crystal, symmetry, method, result
OsBr6Cl2, No. 14, r2SCAN+rVV10, effective mass m_n* for electrons 22° away from [101] 0.87 m₀; electron effective mass along [010] 5.8 m₀; [10−1]-direction electron mass 19 m₀
Ba4GaNb3O12, Im-3m, r2SCAN meta-GGA, Nb-site field-gradient asymmetry parameter 0.00; Nb quadrupolar coupling constant C_Q (absolute value) 8.25 MHz; highest zero-field quadrupole resonance frequency of the Nb nuclei 1.38 MHz
SbBrO2F6, No. 13, r2SCAN+rVV10, electron effective mass m* 2.80 m₀
Ca4Ag5Zn2, No. 10, r2SCAN meta-GGA, L* value 88; CIELAB red-green coordinate a* -3; b* 5; C* (CIELAB color) 5
ErV2Al20, No. 227, r2SCAN meta-GGA, reflectance at 450 nm 64 %; reflectance at 550 nm 66 %; reflectance at 633 nm 68 %; reflectance at 650 nm 69 %
NiRhSn4, No. 140, r2SCAN meta-GGA, number of 5p electrons per tin atom in filled states 2.6; barycentre of the filled part of the Sn 5p band referenced to the Fermi energy -3.96 eV
Zr4InBi2, No. 122, r2SCAN meta-GGA, "ω_p 2.16 eV; root-mean-square Fermi velocity 2.27 ×10⁵ m/s; bulk resistivity × electron mean free path 26.3 ×10⁻¹⁶ Ω m²; ħω_p,min 2.16 eV; maximum plasma frequency 2.17 eV; ρ × λ (best axis) 25.7 ×10⁻¹⁶ Ω m²"
LiScPu2O8, No. 65, r2SCAN+U, atomic volume 13 Å^3/atom